DFT results

| Compound | Symmetry | Theory | Remark | Magnetic moment [μ_B/atom] |
|---|---|---|---|---|
| Cs2U3Si2O13 | R-3m, #166 | r²SCAN+U | the magnetic order is undecided | 0.1 |